At the SevenNet-l3i5 (machine-learned potential) level, a substitutional Au impurity at the Nb site in AlB2-type NbB2 (sublattice concentration 1/8) shows a ΔE_sub of 5.9 eV.
At the DFT (PBEsol) level, a substitutional Ga impurity at the Si site (10-fold site) in orthorhombic Y5Si3 in Fmmm, #69 (sublattice concentration 1/12) shows a ΔE_sub of 0.3 eV.
According to MACE-MPA-0 (machine-learned potential), a substitutional Al impurity at the Zn site (site 1 of 2) in orthorhombic MgCd4Zn2Te7 in Imm2, #44 (sublattice concentration 1/4) has a ΔE_sub of 0.7 eV.
According to r2SCAN meta-GGA, a substitutional S impurity at the Se site (site 1 of 8) in a sheet of Hf3Ti2Se8Te2 (sublattice concentration 1/16) has a ΔE_sub of -0.3 eV.